DFT results

According to r2SCAN+rVV10, the (100) surface of YCoSi in P4/nmm (7.8 Å film) has a work function of 3.44 eV. At the hybrid DFT (HSE06) level, the (100) surface plane of tetragonal SrScAs in P4/nmm, No. 129 (d_slab = 6.4 Å) (remark: doubtful) shows a calculated band gap of 0.31 eV. According to PBEsol+D3(BJ), the (110) surface of GaAsO4 in C2221 (15.0 Å film) has an ionization energy of 8.40 eV. According to DFT (r2SCAN), rhombohedral Ca₃Ag₂Zn₇ in R3̄m, No. 166 has an E_form of -0.26 eV/atom. At the hybrid DFT (HSE06) level, the (110) surface of RuCuZn2 in Fm-3m (6.2 Å film) (remark: doubtful: it includes the strain energy of another functional's geometry) shows a surface energy σ of 1.63 J/m2. According to SOGGA, tantalum substituting for titanium in β-Ti₃Au (1/24 substitution) (remark: doubtful: it includes the strain energy of another functional's geometry) has a ΔE_sub of 0.28 eV. According to DFT (r2SCAN), a neutral S vacancy (site 3 of 5) in In2S5 in Cc (28-atom cell, In-rich) has an E_f of -0.23 eV. According to DFT (r2SCAN), a neutral O vacancy (site 5 of 5) in H2CuSeO5 in P-1 (36-atom cell, from the pure elements) has an E_f of 1.05 eV.